Crystal; Space group; System; Functional; Result
Ir₂AgRu₄ intermetallic; Imm2; -; vdW-DF3-opt2; density of states within about 0.2 eV of the Fermi level 1.005 states/eV per atom
magnesium hafnium bismuth oxide Mg₂HfBiO₆; R3; +2.4% biaxial (0001) strain at constant perpendicular cell length; TASK; density of states within about 0.2 eV of the Fermi level 0.478 states/eV per atom
barium copper antimonide BaCu₂Sb₂; P4/nmm; -; r2SCAN; density of states within about 0.2 eV of the Fermi level 0.342 states/eV per atom
θ-Al₂Cu; -; -2.4% isotropic strain within the (100) plane; PBEsol; "density of states within about 0.2 eV of the Fermi level 0.330 states/eV per atom; mean in-plane stress, positive in tension -5.474 GPa"
TaTiSi2; R-3m; -; r2SCAN; "density of states within about 0.2 eV of the Fermi level 0.559 states/eV per atom; mean Fermi velocity 4.401 10⁵ m/s"
Ta₅Cr₂ intermetallic; R3̄m; -0.75% isotropic strain within the (0001) plane; PBEsol; "density of states within about 0.2 eV of the Fermi level 1.113 states/eV per atom; energy relative to the unstrained cell 1.977 meV/atom; mean in-plane stress, positive in tension -2.286 GPa"
niobium zirconium tungsten carbide NbZrW₂C₄; P2/m; -; OFR2; density of states within about 0.2 eV of the Fermi level 0.357 states/eV per atom
TiSe2; P63mc; -1.6% biaxial strain in the (0001) plane; r2SCAN+rVV10; density of states within about 0.2 eV of the Fermi level 0.277 states/eV per atom